{"formula": "monoclinic TlAlO4H2", "sg": "Pc, no. 7", "xc": "r2SCAN+rVV10", "magnetic moment per atom [μB per atom]": 0.00}
{"formula": "CuSi2N3", "sg": "Cmc21", "xc": "r2SCAN+rVV10", "incompressibility [GPa]": 193}
{"formula": "cubic PaYO4", "sg": "Fd-3m, no. 227", "xc": "HSE", "calculated min. direct gap [eV]": 4.49}
{"formula": "monoclinic Zr7Hf2Mg3Li12N18", "sg": "C2/m, no. 12", "case": "neutral missing N atom (v_N), N-rich chemical potentials", "xc": "r²SCAN", "defect formation enthalpy ΔHf [eV]": 4.09}
{"formula": "tetragonal NiCo2Fe2Ti", "sg": "P4/nmm, no. 129", "xc": "r²SCAN", "shear modulus G [GPa]": 81, "modulus of elasticity [GPa]": 211}
{"formula": "triclinic Al3ZnGeN5", "sg": "P1, no. 1", "xc": "r²SCAN", "ρ [g/cm^3]": 4.45, "energy relative to competing phases [meV atom⁻¹]": 39, "E_coh per atom [eV/atom]": 5.08}
{"formula": "monoclinic Pb2Si2O7", "sg": "C2, no. 5", "xc": "r²SCAN", "cell volume per atom [Å³ per atom]": 13.3}
{"formula": "trigonal Ir2SrO6", "sg": "P-31m, no. 162", "xc": "r²SCAN", "E_f [eV/atom]": -1.40}